First-principles data

When cobaltic oxide (Pbcn, no. 60) is calculated with HSE, the calculated direct gap E$_{g}$^dir is 3.60 eV and the calculated E$_{g}$^SOC is 3.60 eV. In experiments on Co2O3 (phase not stated), the band gap is 1.8 eV (approximate value). We ran HSE on C$_{9}$H$_{13}$Cl$_{2}$NO$_{2}$ (P2$_{1}$, no. 4) and found that its calculated direct gap E$_{g}$^dir is 4.70 eV and its calculated E$_{g}$^SOC is 4.70 eV. When CsAg$_{2}$RuBr$_{8}$ (P-1, no. 2) is calculated with HSE, the calculated direct gap E$_{g}$^dir is 0.44 eV. We ran r²SCAN+rVV10 on Na$_{2}$CaNpCl$_{8}$ (P2/m, no. 10) and found that its calculated direct gap E$_{g}$^dir is 1.76 eV and its calculated E$_{g}$^SOC is 1.58 eV. When Li5InSe4 (Pmmn) is calculated with r²SCAN, the calculated direct gap E$_{g}$^dir is 2.79 eV. We ran HSE on RbCeCoS3 (Cmcm) and found that its calculated direct gap E$_{g}$^dir is 1.03 eV. When erbium niobate (C2/c, no. 15) is calculated with HSE (remark: 4f levels left out), the calculated direct gap E$_{g}$^dir is 5.39 eV. When Tl2SrMgCl6 (R-3) is calculated with r²SCAN+rVV10, the calculated direct gap E$_{g}$^dir is 4.65 eV and the calculated E$_{g}$^SOC is 4.30 eV. We ran HSE on BaMg$_{2}$As$_{2}$ (Pnma, no. 62) and found that its calculated direct gap E$_{g}$^dir is 1.70 eV and its calculated E$_{g}$^SOC is 1.64 eV. When Na$_{3}$LiU$_{3}$S$_{8}$ (R-3m, no. 166) is calculated with HSE, the calculated direct gap E$_{g}$^dir is 2.36 eV. When LiTaOsSn (F-43m, no. 216) is calculated with HSE, the calculated direct gap E$_{g}$^dir is 2.12 eV, the calculated E$_{g}$^SOC is 1.13 eV and the calculated E$_{g}$^dir (with SOC) is 1.81 eV. When SrSnSe2 (P4/mmm) is calculated with r²SCAN+rVV10, the calculated direct gap E$_{g}$^dir is 0.12 eV and the calculated E$_{g}$^SOC is 0.00 eV.